Within scalar-relativistic CCSD(T), an isolated neutral O–Zn atom pair (lowest state found, impact parameter b = 0, vs. Ecm) (remark: not checked against measurements) is found to have a classical turning point at 1000 eV of 0.3898 Å and a classical turning point at 3000 eV of 0.2463 Å.
an isolated neutral Rh–Lu atom pair (lowest state found, impact parameter b = 0, vs. Ecm) was studied in scalar-relativistic ωB97M-V (remark: not checked against measurements), where its classical turning point at 1000 eV equals 0.709 Å and its classical turning point at 3000 eV equals 0.524 Å.
an isolated neutral Cr–Xe atom pair (lowest state found, impact parameter b = 0, vs. Ecm) was studied in scalar-relativistic ωB97M-V (remark: not checked against measurements), where its classical turning point at 1000 eV equals 0.619 Å and its classical turning point at 3000 eV equals 0.440 Å.
an isolated pair of neutral Al and Ar atoms (lowest electronic state found, head-on collision, by centre-of-mass energy) was studied in scalar-relativistic Hartree-Fock (remark: not checked against measurements), where its classical turning point at 1000 eV equals 0.4211 Å and its classical turning point at 3000 eV equals 0.2548 Å.
Within scalar-relativistic LDA, an isolated pair of neutral La and Tl atoms (lowest electronic state found, head-on collision, by centre-of-mass energy) (remark: not checked against measurements) is found to have a classical turning point at 300 eV of 1.043 Å, a classical turning point at 1000 eV of 0.785 Å and a classical turning point at 3000 eV of 0.579 Å.
Within scalar-relativistic PBE0, an isolated neutral Na–Cd atom pair (lowest state found, impact parameter b = 0, vs. Ecm) (remark: not checked against measurements) is found to have a classical turning point at 1000 eV of 0.505 Å and a classical turning point at 3000 eV of 0.3353 Å.
Within scalar-relativistic r²SCAN, an isolated pair of neutral Be and I atoms (lowest electronic state found, head-on collision, by centre-of-mass energy) (remark: not checked against measurements) is found to have a classical turning point at 1000 eV of 0.3782 Å and a classical turning point at 3000 eV of 0.2351 Å.
an isolated neutral Y–Re atom pair (lowest state found, impact parameter b = 0, vs. Ecm) was studied in scalar-relativistic ωB97M-V (remark: not checked against measurements), where its classical turning point at 300 eV equals 0.940 Å, its classical turning point at 1000 eV equals 0.703 Å and its classical turning point at 3000 eV equals 0.517 Å.
an isolated neutral Li–Si atom pair (lowest state found, impact parameter b = 0, vs. Ecm) was studied in scalar-relativistic ωB97M-V (remark: not checked against measurements), where its classical turning point at 1000 eV equals 0.2049 Å and its classical turning point at 3000 eV equals 0.1073 Å.
an isolated neutral Ne–S atom pair (lowest state found, impact parameter b = 0, vs. Ecm) was studied in scalar-relativistic LDA (remark: not checked against measurements), where its classical turning point at 1000 eV equals 0.3572 Å and its classical turning point at 3000 eV equals 0.2197 Å.
an isolated pair of neutral V and Ga atoms (lowest electronic state found, head-on collision, by centre-of-mass energy) was studied in scalar-relativistic MP2 (remark: not checked against measurements; far from CCSD(T), as second order isn't enough), where its classical turning point at 3 eV equals 1.741 Å.
an isolated neutral Be–Al atom pair (lowest state found, impact parameter b = 0, vs. Ecm) was studied in scalar-relativistic CCSD(T) (remark: not checked against measurements), where its classical turning point at 1000 eV equals 0.2298 Å and its classical turning point at 3000 eV equals 0.1223 Å.
Within scalar-relativistic PBE0, an isolated neutral Ne–Ge atom pair (lowest state found, impact parameter b = 0, vs. Ecm) (remark: not checked against measurements) is found to have a classical turning point at 1 eV of 1.911 Å, a classical turning point at 3 eV of 1.629 Å, a classical turning point at 10 eV of 1.337 Å, a classical turning point at 30 eV of 1.100 Å, a classical turning point at 100 eV of 0.862 Å and a classical turning point at 300 eV of 0.644 Å.
Within scalar-relativistic r²SCAN, an isolated neutral Zr–Pd atom pair (lowest state found, impact parameter b = 0, vs. Ecm) (remark: not checked against measurements; r2SCAN's free Zr atom has a configuration that isn't the lowest in CCSD(T)) is found to have a classical turning point at 1 eV of 1.759 Å, a classical turning point at 3 eV of 1.693 Å, a classical turning point at 10 eV of 1.555 Å, a classical turning point at 30 eV of 1.370 Å, a classical turning point at 100 eV of 1.130 Å and a classical turning point at 300 eV of 0.910 Å.
Within scalar-relativistic CCSD(T), an isolated pair of neutral Li and Ti atoms (lowest electronic state found, head-on collision, by centre-of-mass energy) (remark: not checked against measurements) is found to have a classical turning point at 1 eV of 1.849 Å, a classical turning point at 3 eV of 1.512 Å, a classical turning point at 10 eV of 1.154 Å, a classical turning point at 30 eV of 0.901 Å, a classical turning point at 100 eV of 0.629 Å and a classical turning point at 300 eV of 0.4183 Å.
Within scalar-relativistic r²SCAN, an isolated neutral Ga–Rh atom pair (lowest state found, impact parameter b = 0, vs. Ecm) (remark: not checked against measurements) is found to have a classical turning point at 1000 eV of 0.617 Å and a classical turning point at 3000 eV of 0.4466 Å.
an isolated neutral As–I atom pair (lowest state found, impact parameter b = 0, vs. Ecm) was studied in scalar-relativistic PBE0 (remark: not checked against measurements), where its classical turning point at 1000 eV equals 0.669 Å and its classical turning point at 3000 eV equals 0.4718 Å.
an isolated neutral Al–Kr atom pair (lowest state found, impact parameter b = 0, vs. Ecm) was studied in scalar-relativistic MP2 (remark: not checked against measurements), where its classical turning point at 1 eV equals 2.355 Å, its classical turning point at 3 eV equals 1.996 Å, its classical turning point at 10 eV equals 1.636 Å, its classical turning point at 30 eV equals 1.332 Å, its classical turning point at 100 eV equals 0.994 Å and its classical turning point at 300 eV equals 0.722 Å.
Within scalar-relativistic ωB97M-V, an isolated neutral Xe–Pb atom pair (lowest state found, impact parameter b = 0, vs. Ecm) (remark: not checked against measurements; lacks spin-orbit coupling, which matters here) is found to have a classical turning point at 1 eV of 2.610 Å, a classical turning point at 3 eV of 2.341 Å, a classical turning point at 10 eV of 2.005 Å, a classical turning point at 30 eV of 1.682 Å and a classical turning point at 100 eV of 1.340 Å.
an isolated pair of neutral V and Cr atoms (lowest electronic state found, head-on collision, by centre-of-mass energy) was studied in scalar-relativistic CCSD(T) (remark: not checked against measurements; less sure, as one determinant describes the pair poorly), where its classical turning point at 1 eV equals 1.425 Å, its classical turning point at 3 eV equals 1.343 Å and its classical turning point at 10 eV equals 1.227 Å.
an isolated neutral P–Ta atom pair (lowest state found, impact parameter b = 0, vs. Ecm) was studied in scalar-relativistic LDA (remark: not checked against measurements), where its classical turning point at 300 eV equals 0.800 Å, its classical turning point at 1000 eV equals 0.568 Å and its classical turning point at 3000 eV equals 0.3997 Å.
an isolated pair of neutral B and Ir atoms (lowest electronic state found, head-on collision, by centre-of-mass energy) was studied in scalar-relativistic CCSD(T) (remark: not checked against measurements; lacks spin-orbit coupling, which matters here), where its classical turning point at 1 eV equals 1.328 Å, its classical turning point at 3 eV equals 1.285 Å, its classical turning point at 10 eV equals 1.182 Å, its classical turning point at 30 eV equals 1.029 Å, its classical turning point at 100 eV equals 0.822 Å and its classical turning point at 300 eV equals 0.619 Å.
Within scalar-relativistic Hartree-Fock, an isolated neutral B–Ne atom pair (lowest state found, impact parameter b = 0, vs. Ecm) (remark: not checked against measurements) is found to have a classical turning point at 1000 eV of 0.2221 Å and a classical turning point at 3000 eV of 0.1202 Å.
an isolated neutral H–In atom pair (lowest state found, impact parameter b = 0, vs. Ecm) was studied in scalar-relativistic PBE0 (remark: not checked against measurements), where its classical turning point at 1000 eV equals 0.1993 Å and its classical turning point at 3000 eV equals 0.1067 Å.
an isolated pair of neutral Al and Hf atoms (lowest electronic state found, head-on collision, by centre-of-mass energy) was studied in scalar-relativistic PBE0 (remark: not checked against measurements; lacks spin-orbit coupling, which matters here), where its classical turning point at 1 eV equals 2.007 Å, its classical turning point at 3 eV equals 1.845 Å, its classical turning point at 10 eV equals 1.583 Å, its classical turning point at 30 eV equals 1.317 Å and its classical turning point at 100 eV equals 1.031 Å.
an isolated neutral Na–Cs atom pair (lowest state found, impact parameter b = 0, vs. Ecm) was studied in scalar-relativistic CCSD(T) (remark: not checked against measurements; the basis may hold a barely bound electron too tightly), where its classical turning point at 3000 eV equals 0.3513 Å.
Within scalar-relativistic MP2, an isolated pair of neutral Cl and Sb atoms (lowest electronic state found, head-on collision, by centre-of-mass energy) (remark: not checked against measurements) is found to have a classical turning point at 1 eV of 1.833 Å, a classical turning point at 3 eV of 1.757 Å, a classical turning point at 10 eV of 1.602 Å, a classical turning point at 30 eV of 1.389 Å, a classical turning point at 100 eV of 1.097 Å and a classical turning point at 300 eV of 0.828 Å.
an isolated neutral Tc–W atom pair (lowest state found, impact parameter b = 0, vs. Ecm) was studied in scalar-relativistic CCSD(T) (remark: not checked against measurements; lacks spin-orbit coupling, which matters here; less sure, as one determinant describes the pair poorly), where its classical turning point at 1 eV equals 1.635 Å.
Within scalar-relativistic LDA, an isolated neutral C–Rb atom pair (lowest state found, impact parameter b = 0, vs. Ecm) (remark: not checked against measurements) is found to have a classical turning point at 1000 eV of 0.3891 Å and a classical turning point at 3000 eV of 0.2413 Å.
Within scalar-relativistic Hartree-Fock, an isolated neutral Ag–Ba atom pair (lowest state found, impact parameter b = 0, vs. Ecm) (remark: not checked against measurements) is found to have a classical turning point at 1000 eV of 0.732 Å and a classical turning point at 3000 eV of 0.528 Å.
Within scalar-relativistic ωB97M-V, an isolated neutral Ge–Os atom pair (lowest state found, impact parameter b = 0, vs. Ecm) (remark: not checked against measurements; lacks spin-orbit coupling, which matters here) is found to have a classical turning point at 1 eV of 1.772 Å, a classical turning point at 3 eV of 1.710 Å, a classical turning point at 10 eV of 1.575 Å, a classical turning point at 30 eV of 1.384 Å and a classical turning point at 100 eV of 1.128 Å.
an isolated neutral Nb–I atom pair (lowest state found, impact parameter b = 0, vs. Ecm) was studied in scalar-relativistic ωB97M-V (remark: not checked against measurements), where its classical turning point at 1 eV equals 2.045 Å, its classical turning point at 3 eV equals 1.961 Å, its classical turning point at 10 eV equals 1.783 Å, its classical turning point at 30 eV equals 1.553 Å, its classical turning point at 100 eV equals 1.251 Å and its classical turning point at 300 eV equals 0.969 Å.